Simulation summary

crystal & system & method & remark & number of broken back bonds in the cell \\
\hline
a rearranged form of bare monoclinic HfO2(001), after adsorbing 5.7 HF per nm² & 1.05 nm² cell & r2SCAN+rVV10 & a rebuilt layer, which a real surface needn't reach & 2 \\